| Formula | Symmetry | System | Functional | Result |
|---|---|---|---|---|
| orthorhombic Sr₂IrRuFe₂Ge₄ | C222 | - | PBEsol | calculated energy gap 0.00 eV |
| BaS3 | Aea2 | - | r²SCAN | lowest zone-centre optic mode frequency (negative when imaginary) 44.15 cm-1 |
| cubic lithium astatide (LiAt) | F4̄3m | - | PBEsol | ΔH_f -1.15 eV atom⁻¹ |
| tetragonal Ag-Cu compound AgCu | P4/nmm | - | r²SCAN | mean atomic volume 14.4 A^3/atom |
| rhombohedral Ga₄PAs₂Sb | R3m | constrained to the In₄PAs₂Sb lattice | M08-HX | calculated energy gap 1.39 eV |
| orthorhombic Rb₂PdTeSe | Imm2 | - | LDA | lowest zone-centre optic mode frequency (negative when imaginary) 46.30 cm-1 |
| tetragonal In₄SbPBi₂ | I4̄ | +1% (001) biaxial strain | MACE-MPA-0 (machine-learned potential) | mean atomic volume 35.2 A^3/atom |
| monoclinic bismuth vanadate (BiVO₄) | C2/m | constrained to the InVO₄ lattice | r²SCAN0 | calculated energy gap 4.17 eV |